DFT results

According to DD-PBE0 on HSE06 geometries, F on O's site next to Sc on Mg's site in MgO in Fm-3m (charge +1, spin 1/2, about C2v symmetry, nucleus: Mg with 6 O at 2.10 to 2.13 Å, 2.97 Å from the atom with the most spin, mean of 2 alike) has a ²⁵Mg quadrupolar coupling constant C_Q of 1.21 MHz and a ∫(ρ↑ − ρ↓) dV over the atom's Voronoi cell of 0.008 electrons.